DFT results

[r2SCAN+rVV10] α-cristobalite SiO2(101) with 4.9 single silanols per nm², reaction O-Sn(NMe2)3* + NH3 → O-Sn(NH2)(NMe2)2* + HNMe2 (co-reactant's ligand exchange; following O-H* + Sn(NMe2)4 → O-Sn(NMe2)3* + HNMe2; the grafted Sn is bonded to one O of the surface), 1.63 nm² cell: Bader net atomic charge on the reacting O atom, transition state = -1.54 e, Bader net atomic charge on the reacting Sn atom, transition state = 2.27 e
[r2SCAN+rVV10] hydroxylated wurtzite ZnO(0001), with 5.6 bridging OH per nm², etch step *Zn + *OH + HF(g) → *Zn-F + H2O(g) (HF turning OH into H2O), 1.08 nm^2 surface supercell (remark: the polar slab has an unscreened field; the saddle covers only a later part of the step): QTAIM charge of the reacting O atom in the transition state = -1.25 e, QTAIM charge of the reacting F atom in the transition state = -0.81 e, QTAIM charge of the reacting H atom in the transition state = 0.67 e
[r2SCAN+rVV10] clean anatase TiO₂(101), etch step *TiCl3 + HCl(g) → *TiCl3-Cl + H (on 1 O) (HCl splitting its H-Cl bond; once the site has reacted with 3 HCl), 1.16 nm^2 surface supercell (remark: the saddle covers only a later part of the step; the saddle may be that of another motion): QTAIM charge of the reacting O atom in the transition state = -1.17 e, QTAIM charge of the reacting Ti atom in the transition state = 2.23 e, QTAIM charge of the reacting Cl atom in the transition state = -0.33 e, QTAIM charge of the reacting H atom in the transition state = 0.34 e
[r2SCAN+rVV10] Cu₂O(100) with 5.6 bridging OH/nm² (model of native copper oxide), reaction C2H5O* + H2 → EtOH + H* at a full inhibitor layer of ethanol (bound by EtOH + OH* → C2H5O* + H2O; 5.6 per nm²), simulation cell cross-section 1.43 nm²: Bader net atomic charge of the reacting O at the saddle point = -1.16 e